First-principles data

Formula	Space group	Case	Method	⁶⁹Ga quadrupole coupling constant [MHz]	Voronoi atomic spin population ρ [electrons]
wurtzite GaN	P63mc	Sc on Ga's site next to a vacancy of N, charge +2, spin 1/2, about Cs symmetry, nucleus: Ga with 4 N at 1.93 to 2.04 Å, 5.13 Å from the atom with the most spin	PBEsol on HSE06 geometries	23.7	0.004